DFT results

crystal & space group & system & theory & remark & result \\
\hline
Ru & P63/mmc & ordered alloy with S on 1 of 16 Ru sites, neutral Ru15S cell of symmetry Pm & DFT (PBEsol) & - & lattice constant a$_{avg}$ expressed for the parent unit cell 2.692 Å; ⟨b⟩ of the host's cell 2.704 Å; average lattice parameter c referred to the host unit cell 4.258 Å; mean cell angle γ of the host's cell 120.03 ° \\
ordered Hf$_{0.5}$Zr$_{0.5}$O$_2$ & Pc & H-Mg pair ($\mathrm{H_{i}}$–$\mathrm{Mg_{Hf}}$), net spin moment: 1 μB for charge 0, 0 μB for charge -1, metastable defect configuration for charge -1 & DD-r²SCAN & one charge is never the lowest (negative U); such barriers missed their lab check, and real ones can be far lower & classical electron trapping barrier from configuration-coordinate potential energy curves, defect charge 0 before capture 2.30 eV \\
a-In–Ga–Zn–O with cation ratio In:Ga:Zn = 3:1:2 & - & In atom (bonded to 4 O; 3.80 Å from the defect) at an O vacancy with one H 2.1 Å away (charge -1; as H on metal; the missing O was bonded to 3 In; the metals nearest to the vacant site are In at 1.8 Å, In at 2.1 Å, In at 2.5 Å, In at 3.7 Å and In at 3.7 Å) & HSE06 on r²SCAN geometries & such values missed their lab check, which had only other elements; a learned potential made the glass; the structure isn't a minimum in HSE06; it may ionize in a larger cell; metals trap two of the electrons, and in HSE06 such forms are almost never as stable as charge +1 & ¹¹⁵In C_Q 240 MHz \\
P substituting for W in amorphous W$_{64}$B$_{20}$N$_{16}$ & - & averaged over the different sites & DFT (r2SCAN) & a learned potential made the glass & Q$_B$(P) -0.56 e; volume assigned to phosphorus by Bader partitioning of the charge density 13.9 Å³; local moment on the P atom 0 μB; nearest-neighbor distance of P 2.10 Å \\
c-BN & - & Nb replacing B (NbB), dopant-favourable growth limit, (Δμ_Nb, Δμ_B) = (-0.86, -0.84) eV with respect to the elements & r²SCAN with HSE06 band edges & not converged with the cell's size; an unsure finite-size correction; not checked against measurements & formation energy at the VBM for charge state +2 5.14 eV \\
hydroxylated m-ZrO$_2$(001) at a bridging OH coverage of 7.5 nm⁻² & - & surface O atom (bonded to 2 Zr, and to Ti of the adsorbate; 0.9 Å below the adsorbate-free surface's top heavy atom; one of 2 alike) beside the adsorbed product of the step O-H* + Ti(OiPr)4 → O-Ti(OiPr)3* + iPrOH, areal coverage of 0.93 per square nanometer & r²SCAN ΔSCF on r²SCAN+rVV10 geometries & its lab check passed, but had no case like this; the product may have lower forms & E$_B$(O 1s) (adsorbate-free surface E$_{vac}$ = 0, calibrated to one experimental line) 534.63 eV; O 1s chemical shift referenced to the substrate's own O 1s line -0.39 eV; O 1s core-level shift excluding final-state screening, relative to the same line of the substrate -0.40 eV; final-state contribution to the O 1s core-level shift relative to the substrate peak 0.01 eV \\
4H-SiC & P63mc & Sc on Si's site next to a vacancy of Si, on the hexagonal site of Si and the quasi-cubic site of Si, net spin 2 μB at charge -1 and 3 μB at charge -2, in a metastable form at charge -1 & HISS & the same atoms are lower as another defect; may be a broken-symmetry spin state; the spin is unsure; the pair isn't bound at some charges; this method missed its lab check & (−2/−1) defect level above the top of the valence band 2.13 eV; (−2/−1) defect level below the bottom of the conduction band 1.55 eV \\
α-cristobalite SiO$_2$(101) slab bearing 4.9 single silanols (≡Si-OH) per square nanometer of surface & - & band of the O-H stretch of weakly hydrogen-bonded OH bonded to Hf and Si (one mode per cell) at the reacting site after the step Al-O-H* + HfCl4 → Al-O-HfCl3* + HCl (earlier: AlMe3 monomer binds at O-H and loses Me as CH4, then H2O replaces the grafted group's Me with OH, releasing CH4 (twice)), 1.6 nm² per periodic cell & r²SCAN+rVV10 & the product may have lower forms & ⟨d⟩ of the stretching bonds 0.980 Å; longitudinal Cartesian force constant between the bonded atoms 41.6 eV/Å²; hydrogen-bonded H···O separation 2.36 Å \\
hydrolytic Si–N bond cleavage in the silicon nitride model cluster Si(NH$_2$)$_3$–N(SiH$_3$)$_2$ by water with CH₃COOH assistance in the aqueous phase & - & with 3 extra explicit water molecules and 1 M etchant, via an associative route & ωB97M-V/C-PCM//B3LYP-D4 & this method missed its lab check; no saddle was found, so a constrained structure stands in for it & ΔG of TS1 for Si-O bond formation at 25 °C with respect to the separate reactants 40.4 kJ mol⁻¹ \\
aqueous reaction in which F⁻ breaks the Ge-Ge bond of the Ge model cluster Ge(OH)F$_2$-GeH$_3$ & - & with 3 extra explicit water molecules and 1 M etchant, via an associative route & ωB97M-V/SMD//B3LYP-D4 & this method missed its lab check; B3LYP-D4 and ωB97M-V disagree, so the saddle may be misplaced; ωB97M-V's barriers for Ge and SiGe are far above those from measured etch rates & Gibbs free energy of activation ΔG‡ at 25 °C for the greatest climb from the reactants or any previously reached minimum 139.5 kJ mol⁻¹; log10(k$_{Eyring}$/s⁻¹) per bond at 25 °C with 1 mol/L etchant -11.7; common logarithm of the per-bond second-order rate constant k$_2$ in L mol⁻¹ s⁻¹ (Eyring theory, 25 °C, infinite dilution) -11.7 \\
interfacial Ta in the Cu(111)/SiO$_2$(0001) coincidence interface (crystalline SiO$_2$, α-quartz structure, O-terminated) & - & site of lowest segregation energy, one solute atom per 0.66 nm², near-coincidence match of 4:1 surface cells, in-plane rotation 0°, misfit accommodated by straining SiO$_2$ 2.8% and 2.8% & DFT (r2SCAN) & an idealized interface, with no sites tried inside the SiO2 & distance from the Ta solute to the nearest O atom 1.83 Å; distance from the Ta solute to the nearest Cu atom 2.45 Å; Bader charge of the Ta solute 2.38 e; μ$_{Hirshfeld}$(Ta solute) 0.00 μB; tantalum solute atomic volume from Voronoi analysis 11.5 Å³ \\
Ru in place of W at the WSi$_2$(110) (tetragonal) / TiN(111) (Ti-terminated) coincidence interface & - & one solute per 0.71 nm² of interface, lattice-matched at 4:9 surface cells with a 0.2° twist, mismatch strain of 1.2% and 0.4% taken up by TiN & DFT (r2SCAN) & this method missed its lab check; an idealized interface, with no sites tried inside the TiN; the conductor would break within itself first & Rice-Wang embrittlement energy per solute atom, signed negative for embrittlers and positive for cohesion enhancers, solute ending up on the WSi$_2$ fracture surface -1.00 eV; change in ideal work of separation per unit area on solute segregation, solute remaining on the WSi$_2$ surface -0.23 J/m2 \\
bare Ir(111) & - & ordered monolayer of the alkyne C8H6 (R-C≡CH → RCC* + ½ H2, R = phenyl), 4.49 molecules per nm², 2 per cell & rev-vdW-DF2 & - & ⟨N$_{bonds}$⟩ (molecule–surface) 4 per molecule; mean C_ads–Ir_surf bond length 2.06 Å \\
a-In–Ga–Zn–O with cation ratio In:Ga:Zn = 10:1:1 & - & In atom (neighbours O at 2.08, 2.10, 2.17, 2.18, 2.26 and 2.27 Å; nearest metal Zn at 3.01 Å; 2.6 Å from the defect) at interstitial H (charge +1; as a hydroxyl; nearest metals In at 2.6 Å, In at 2.6 Å, Zn at 2.7 Å, In at 2.8 Å and In at 3.3 Å) & HSE06 ΔSCF on r²SCAN geometries & not checked against measurements; a learned potential made the glass; without the cell's charged background, about 0.2 eV higher per unit of positive charge & In 3d binding energy relative to the average for indium in the defect-free film -0.26 eV \\
ZrSiO4 & I41/amd & La on Zr's site next to a vacancy of O, charge 0, spin 1/2, about Cs symmetry, nucleus: O with 1 Si at 1.63 Å and 2 Zr at 2.13 to 2.34 Å, 3.3 Å from the atom with the most spin, mean of 2 alike & hybrid DFT (HSE06) & this charge is never the stable one & oxygen-17 hyperfine interaction tensor eigenvalue closest to zero -2.26 MHz; principal component of A(¹⁷O) with the second-largest magnitude -2.42 MHz; oxygen-17 hyperfine interaction tensor eigenvalue farthest from zero -7.59 MHz; A$_{iso}$^core(¹⁷O) 1.20 MHz \\
regular O atom near the interface of Al2O3 on cation-terminated In0.5Ga0.5As(001) & - & 0.8 Å into the amorphous Al2O3 from interface 2, the lower cation-terminated (001) face of In0.5Ga0.5As against Al2O3, total charge +1, reaction: H in a bond of the channel → H on the interface's O & r²SCAN + harmonic transition-state theory & one path at one site in one model; the bonds that change differ from those named; only H's modes are counted; no tunnelling; not checked against measurements & KIE (k$_H$/k$_D$) of the forward reaction at 125 °C 2.3; KIE (k$_H$/k$_D$) of the forward reaction at 400 °C 1.8 \\
half-reaction [Sn(C$_2$O$_4$)(OH)$_3$(H$_2$O)]⁻(aq) + 2 H⁺(aq) + 2 e⁻ → [Sn(C$_2$O$_4$)(OH)]⁻(aq) + 3 H$_2$O & - & ligand, in any protonation state: oxalate & ωB97M-V/C-PCM//B3LYP-D4 with no outer waters & the same calculation in ωB97M-V/SMD missed its lab check & standard electrode potential relative to the standard hydrogen electrode (SHE) 0.26 V \\
wurtzite Al$_{0.67}$Sc$_{0.33}$N(0001) capacitor with short-circuited Mo(110) electrodes & - & 8 cation planes thick, ordered alloy with zigzag chains of the rarer cation, bcc Mo strained to fit the film, abrupt single-domain model, with 1/3 N removed and 1/3 O added for each outermost cation at its top interface, polarized away from the top interface, planes counted from the interface that the polarization points away from & r²SCAN+rVV10 & not checked against measurements & DOS at the Fermi level in cation layer 7 0.011 per eV per cation; DOS at the Fermi level in cation layer 8 0.057 per eV per cation \\
Pt$_2$Si & I4/mmm & isolated 1.65 nm thick (101) slab, 15 atomic layers thick, terminated on each side by Pt 0.82 Å above the next Si plane before relaxation, current in the [010] direction at 300 K & DFT (r2SCAN) & not checked against measurements & ballistic conductance per unit width at E − E$_F$ = -0.2 eV 9.80 G₀/nm; ballistic conductance per unit width at E − E$_F$ = -0.1 eV 9.81 G₀/nm; ballistic conductance per unit width at E − E$_F$ = +0.1 eV 9.45 G₀/nm; ballistic conductance per unit width at E − E$_F$ = +0.2 eV 9.45 G₀/nm \\
reaction AlH2(iPr-amd)* → AlH(iPr-amd)* + H* on Al/Cu-terminated θ-CuAl2(101) & - & iPr-amd: N,N'-diisopropylacetamidinate & harmonic transition-state theory on RPBE//rev-vdW-DF2 & - & log10 of the reverse rate coefficient in s⁻¹ per surface site at 300 °C, for unit coverages of the reacting species 2.4; log10 of the reactive sticking coefficient at 300 °C -10.2 \\
w-AlN & - & H-Zn pair ($\mathrm{H_{i}}$–$\mathrm{Zn_{Al}}$), charge +1, spin 1/2, about Cs symmetry, nucleus: Al with 4 N at 1.88 to 1.90 Å, 4.94 Å from the atom with the most spin, mean of 2 alike & r²SCAN on HSE06 geometries & rough, as it's sensitive to the k-mesh; the isotropic part lacks core polarization & isotropic ²⁷Al HFCC -5.03 MHz; ²⁷Al dipolar hyperfine coupling b (A$_∥$ = a$_{iso}$ + 2b) 1.81 MHz \\
gas-phase ligand exchange MoHCp(CO)3 + SiH3N(CH3)2 → Mo(N(CH3)2)Cp(CO)3 + SiH4 & - & - & r²SCAN-D4//ωB97X-D3(BJ) & not checked against measurements; part of the path wasn't followed, so the barrier may be higher & ΔH‡ (298 K, singlet path, vs. separated reactants) 222.3 kJ mol⁻¹ \\
rutile TiO2 & P42/mnm & Ag on Ti's site, charge -2, spin 1/2, about C2h symmetry, nucleus: Ti with 6 O at 1.81 to 2.03 Å, 2.95 Å from the atom with the most spin, mean of 2 alike & DD-PBE0 on HSE06 geometries & not checked against measurements & C$_Q$(⁴⁷Ti) 29.4 MHz \\
free-standing (101) slab of polar orthorhombic (Pca21) HfO$_2$ with 8 cation layers & - & polar axis ∥ c, surface O-to-Cl exchange (2 Cl per O) at a coverage of 1 exchanged O per 36 Å² on each face & PBEsol on r²SCAN+rVV10 geometries & not checked against measurements; includes the effect of the field from its faces' net charge; it may have no barrier to the lower form; only metastable & surface excess energy per unit area, averaged over the top and bottom surfaces and referenced to the crystal and free HCl and H$_2$O at 0 K 0.866 J/m2; total energy referenced to the monoclinic (P21/c) bulk crystal and isolated HCl and H$_2$O at T = 0 K 305.8 meV per cation \\